Q: What does GW (G0W0@r²SCAN) give for K₂PtSiTe₄ (#140) (start: r²SCAN)?
A: The calculated electronic band gap is 2.13 eV.

Q: What does PBEsol give for RbMg₆(BF₄)F₁₂ (#12)?
A: The net magnetization is 0.00 μB/atom.